Simulation summary

Formula  Case  Method  Remark  Result
alpha-cristobalite SiO₂ (101) surface carrying 4.9 × 10¹⁴ single silanols/cm²  band of the symmetric N-H stretch of NH2 bonded to Hf (one mode per cell) at the reacting site after the step O-HfBr3* + NH3 → O-HfBr2(NH2)* + HBr (earlier: HfBr4 binds at O-H and loses Br as HBr), 1.6 nm² surface cell  r2SCAN+rVV10  such values missed their lab check in r2SCAN+rVV10; the product may have lower forms  ν̃_harm 3477 cm^-1; Morse estimate of the anharmonic vibrational wave number 3320 cm^-1; harmonic wavenumber ν̃ of the deuterated analogue (D instead of H) 2514 cm^-1
β-phase Si₃N₄ (0001) surface with areal densities of 6.0 NH₂/nm² and 6.0 NH/nm²  band of the Si-N stretch of NH2 bonded to Hf and Si (mixed with the motion of the slab's own bonds; symmetric Si-N stretch of N bonded to Hf and two Si; 5 modes per cell) at the reacting site after the step N-HfCl2(NH2)* + NH3 → N-HfCl(NH2)2* + HCl (earlier: HfCl4 binds at N-H and loses Cl as HCl, then NH3 replaces the grafted group's Cl with NH2, releasing HCl), 1.5 nm² surface cell  DFT-PBEsol  such values missed their lab check in r2SCAN+rVV10; the product may have lower forms; less sure, as it couples to atoms that were held  intensity-weighted harmonic frequency ΣI_iω_i/ΣI_i 803 cm^-1